Computed values

[PBEsol] S1 Te2 Zn3 (space group I4̄m2), (100)-oriented surface, slab thickness = 4.2 Å: ionization energy = 5.29 eV
[PBE0@PBE] Al3 As5 Ga2, slab cut parallel to the (100) plane, ~8 Å slab cut parallel to {110} of the cubic parent structure, with Sb occupying the outermost As sites: ionization energy = 5.29 eV
[PBE+D3(BJ)] β-hafnium nitride iodide, 2D sheet, 2 layers thick: ionization energy = 4.96 eV
[r²SCAN] zinc blende indium monoantimonide, (110)-oriented surface, slab thickness = 13.8 Å: ionization energy = 4.73 eV; vs expt.: ionisation energy = 4.77 eV (single crystal, (110) face, photoelectric threshold)
[PBEsol] wurtzite aluminum monophosphide (space group P6₃mc), (101̄0)-oriented surface, slab thickness = 10.0 Å: ionization energy = 5.72 eV
[HSE06@PBE] S3 Se1 Sn2 (space group Pmc2₁), 2D sheet, 1-layer slab (remark: doubtful): ionization energy = 6.92 eV
[HSE06@PBE] Ge1 O4 Si1 (space group I4₁md), (110)-oriented surface, slab thickness = 8.6 Å: ionization energy = 9.84 eV
[r²SCAN] As1 In2 Sb1 (space group P3m1), (112̄0)-oriented surface, slab thickness = 4.4 Å: ionization energy = 5.36 eV
[HSE03] Bi1 Sb1 Se1 Te2 (space group P2/m), 2D sheet, 2 layers thick: ionization energy = 5.21 eV
[RPBE+D3] R8 Sn (space group R-3), (11-20) surface, 7.0 Å film, hydrogen-capped: ionization energy = 4.52 eV
[PBE+D3] Al1 Ga2 Li3 S6 (space group C2), 2D sheet, 1-layer slab: ionization energy = 6.97 eV
[HSEsol] indium monoarsenide, slab cut parallel to the (110) plane, approximately 9 Å thick: ionization energy = 5.35 eV